Q: What does r2SCAN+D3(BJ)-ATM give for AsF4O4Sb3 (No. 1) (remark: doubtful)?
A: The electron effective mass is 0.83 electron masses.

Q: What does GGA-PBEsol give for F6PbPd (No. 148)?
A: The electron effective mass is 1.14 electron masses.

Task: estimate the HSE result for In3S4Ta (No. 217).
Answer: electron effective mass 0.83 electron masses

Task: estimate the r2SCAN+rVV10 result for BrGaS (No. 12) (remark: doubtful).
Answer: electron effective mass 0.48 electron masses

Q: What does HSE give for PRhTi (No. 216)?
A: The electron effective mass is 0.57 electron masses.

Q: What does GGA-PBEsol give for Ba3GeO5 (No. 215)?
A: The electron effective mass is 0.40 electron masses.

Task: estimate the DFT-LDA result for SrPb2Se3 (P-3m1).
Answer: electron effective mass 0.17 electron masses

Q: What does GGA-PBEsol give for Lu3AgO6 (P2/m)?
A: The electron effective mass is 1.06 electron masses.

Task: estimate the r²SCAN result for AlNbO4 (No. 13).
Answer: electron effective mass 1.45 electron masses

Q: What does GGA-PBEsol give for AgGaSe4Si (No. 82)?
A: The electron effective mass is 0.17 electron masses.

Q: What does MS1 give for ordered CdS0.4Te0.6 (No. 44)?
A: The electron effective mass is 0.09 electron masses.

Task: estimate the GGA-PBEsol result for KNaO4Zn3 (No. 8).
Answer: electron effective mass 0.25 electron masses

Q: What does r²SCAN give for Ag6As2O6SeS (R3)?
A: The electron effective mass is 0.24 electron masses.

Task: estimate the HSE06+D3(BJ) result for In3GaSe3S (Cm).
Answer: electron effective mass 0.14 electron masses

Q: What does GGA-PBEsol give for AsBa2Li2P (No. 187) (remark: doubtful)?
A: The electron effective mass is 0.38 electron masses.

Task: estimate the DFT-LDA result for CsO4OsRb (No. 82).
Answer: electron effective mass 2.73 electron masses

Q: What does GGA-PBEsol give for I4K2Se (No. 139)?
A: The electron effective mass is 0.42 electron masses.

Q: What does GGA-PBEsol give for Mg2P3SbSi2 (No. 5)?
A: The electron effective mass is 0.30 electron masses.

Task: estimate the GGA-PBEsol result for CaN4SrZr2 (No. 99) (remark: doubtful).
Answer: electron effective mass 0.31 electron masses

Task: estimate the DFT-LDA result for AlF6LiRb2 (No. 164).
Answer: electron effective mass 0.53 electron masses

Task: estimate the r²SCAN result for Mg2CdZnSe3S (Amm2).
Answer: electron effective mass 0.18 electron masses

Task: estimate the r²SCAN result for CaMgSe2 (R-3m).
Answer: electron effective mass 0.43 electron masses

Q: What does rVV10 give for Sn6SiO8 (F-43m)?
A: The electron effective mass is 0.46 electron masses.

Task: estimate the r²SCAN result for O6P2Sr (No. 12).
Answer: electron effective mass 0.48 electron masses

Task: estimate the DFT-LDA result for AgBiBr2S (No. 63).
Answer: electron effective mass 0.30 electron masses

Q: What does r²SCAN give for Ga3BN2P2 (P-4m2)?
A: The electron effective mass is 0.19 electron masses.

Task: estimate the r²SCAN result for Sc4Ga3N7 (R3m).
Answer: electron effective mass 0.46 electron masses

Task: estimate the PBEsol+D3(BJ) result for Be2P3SbSi2 (No. 5).
Answer: electron effective mass 0.27 electron masses

Task: estimate the AM05 result for LaO3Sc (No. 11).
Answer: electron effective mass 0.76 electron masses

Q: What does rVV10 give for Ba3Bi2Se6 (R-3m)?
A: The electron effective mass is 0.27 electron masses.

Task: estimate the GGA-PBEsol result for Cl3FrMn (No. 194) (remark: not the ground state).
Answer: electron effective mass 1.59 electron masses

Task: estimate the HSE result for ZnAl2SnN4 (I-42m).
Answer: electron effective mass 0.23 electron masses